Calculated properties

LiNbO3-type zinc tin trioxide by G0W0@r2SCAN, before the exciton → theoretical band gap by G0W0, before the exciton 3.57 eV
In4Te3S in P63mc by G0W0@r2SCAN, before the exciton → theoretical band gap by G0W0, before the exciton 0.96 eV